At the HSE06 level, interstitial S in 15R-ZnS (R3m) shows an ε(0/+) − E$_v$ of 0.61 eV, an E$_c$ − ε(0/+) of 2.82 eV, an ε(2-/0) − E$_v$ of 3.10 eV and an E$_c$ − ε(2-/0) of 0.32 eV. According to r2SCAN+rVV10 with HSE06 band edges, a S substitutional on N in Li(NH$_3$)BH$_4$ (Pnma) has an ε(-/+) − E$_v$ of 3.81 eV and an E$_c$ − ε(-/+) of 3.57 eV. At the HSE06 level, Al on Si's site in Ca2TiSnSi2O10 (P-1) shows an ε(-/0) − E$_v$ of 0.91 eV and an E$_c$ − ε(-/0) of 4.14 eV. According to HSE06, a Br substitutional on Se in β-InSe has an ε(0/+) − E$_v$ of 1.18 eV and an E$_c$ − ε(0/+) of 0.02 eV.